1. Hg2SiSeS3 in P1: HSE06 formation energy from the elements -0.44 eV atom⁻¹
2. Co3IrPt8 in C2/m: PBEsol+DMFT largest long-lived d-shell local moment in the paramagnetic state 1.426 μB, largest instantaneous d-shell moment m_inst 1.855 μB, effective mass enhancement 2.314
3. Ca3NSb in Pm-3m, at 4.5 GPa: HSE06@PBE theoretical energy band gap 1.21 eV
4. ordered Mg0.25Cd0.75As2 in C222: r2SCAN formation energy from the elements -0.22 eV atom⁻¹
5. LaPdMnGe2 in I-4m2: PBEsol (remark: without LO-TO splitting) ω_max(Γ) 233 cm^-1
6. rock-salt MgSe in Fm-3m: PET-OMAD-S+D3(BJ) (machine-learned potential) average κL at 300 K 14.19 W/(m K), κl,avg (300 K, no isotope scattering) 14.79 W/(m K)
7. barium lanthanum zinc oxide (BaLa2ZnO5) in I4/mcm: r2SCAN εs 31.0 [experimental value: static permittivity = 20.3 (ceramic, microwave frequency)]
8. SnCaSi2O7 in C2: HSE06+BSE n_BSE(589 nm) 1.826